## SrMgZn₂Ge₂ [P3̄m1], (0001) in-plane biaxial strain of -2.4%, no out-of-plane cell relaxation
DFT-LDA results
electronic DOS in a window of about ±0.2 eV centered on the Fermi energy: 0.167 states/eV per atom

## GeSnS3Te [P3m1], -0.5% biaxial strain in the (0001) plane
r2SCAN+D3(BJ) results
unit-cell edge length a: 3.600 Å
mass per unit volume: 5.015 g cm⁻³
mean nearest-neighbour (NN) spacing: 2.569 Å
shortest Sn–neighbor distance in the first coordination shell: 2.550 Å
longest center-to-vertex distance in the Sn coordination polyhedron: 2.550 Å

## In₂AlGaAs₂Sb₂ [Pm]
DFT-LDA results
mean atomic volume: 27.7 Å³ per atom

## MgZn₄HgO₆ [C2]
GGA-PBEsol results
ω_max(Γ) of the simulation cell: 517.6 cm⁻¹

## Hg₂ZnSeTe₂ [Imm2], ε = -3.6% along [100], all other strain components zero
r²SCAN results
strain-induced change in total energy: 9.609 meV/atom
uniaxial tensile stress (negative in compression): -2.825 GPa

## ZnRuGa [Pmmm]
r²SCAN results
ρ(300 K): 8.3 micro-ohm cm

## ZnGaSbTe [R3m]
r²SCAN results
calculated band gap E_g: 0.86 eV

## In2Ga2Al3N7 [R3m]
PET-OMat-S (machine-learned potential) results
remark: without LO-TO splitting
highest phonon wavenumber at q = 0 (without LO–TO splitting): 789 cm⁻¹